Computed values

r2SCAN meta-GGA gives Nb8Pd (space group #139) an enthalpy of formation of -0.09 eV per atom. r2SCAN meta-GGA predicts that Ti6GaSi (space group #187) has an enthalpy of formation of -0.42 eV per atom. r2SCAN meta-GGA predicts that Y2Al2Ge3 (space group #12) has an enthalpy of formation of -0.63 eV per atom. r2SCAN+rVV10 gives RbC6HO4Cl2·2H2O (space group #14) an enthalpy of formation of -0.82 eV per atom. r2SCAN+rVV10 predicts that Hg2ReF6 (space group #162) has an enthalpy of formation of -1.89 eV per atom. r2SCAN+rVV10 gives SrAgSb (space group #194) an enthalpy of formation of -0.87 eV per atom. r2SCAN meta-GGA gives CrSnSeF2 (space group #123) an enthalpy of formation of -1.65 eV per atom. r2SCAN meta-GGA gives changoite (Na2Zn(SO4)2·4H2O) an enthalpy of formation of -1.45 eV per atom. r2SCAN meta-GGA predicts that La2Pd3Ga4Ge (space group #115) has an enthalpy of formation of -0.81 eV per atom. r2SCAN meta-GGA gives Ba2Ni5Ge3 (space group #72) an enthalpy of formation of -0.29 eV per atom. r2SCAN+rVV10 gives Rb2YBiS4 (space group #10) an enthalpy of formation of -1.56 eV per atom. r2SCAN meta-GGA gives Au6Zn8Ga (space group #148) an enthalpy of formation of -0.21 eV per atom.